First-principles data

Crystal; Symmetry; Case; Theory; Density of states within about 0.2 eV of the Fermi level [states/eV per atom]; Energy relative to the unstrained cell [meV/atom]; Mean in-plane stress, positive in tension [GPa]
TaVGa; Imma; ε_biax = +1% in the (100) plane, all other strains zero; HSE12s; 0.519; 4.534; 4.700